interstitial C near SiO$_2$ on the (0001) and (000-1) faces of 4H-SiC, 1.0 Å into the amorphous SiO2 from interface 1, the Si face, (0001), of 4H-SiC against SiO2, bonded to 1 H + 1 O + 1 Si at charge +2, bonded to 1 O + 3 Si at charge -2; HSE06 (remark: one site in one model); net spin moment (charge state -2) 0.00 μB; length of the C atom's shortest bond, to O (charge state -2) 1.506 Å; intrinsic atomic orbital (IAO) charge of the C atom (charge state -2) -0.74 e